* CuFe$_{2}$Cr$_{3}$S$_{8}$ in #166: DFT (r2SCAN) formation energy -0.76 eV/atom
* HfTiGe in #139: DFT (r2SCAN) formation energy -0.75 eV/atom
* tetragonal BiOI in P4/nmm: r2SCAN+rVV10 formation energy -1.10 eV/atom
* BaSr(CO$_{3}$)$_{2}$ in #167: DFT (r2SCAN) formation energy -2.40 eV/atom